DFT results

* AuSO4 (P-1): r2SCAN+rVV10 S–O nearest-neighbor distance 1.43 Å, Au–O nearest-neighbor distance 2.01 Å
* MgBeSi2P4 (I-4), (101) surface, ending in P over Be, from the bulk band edges: HSE electron affinity 4.4 eV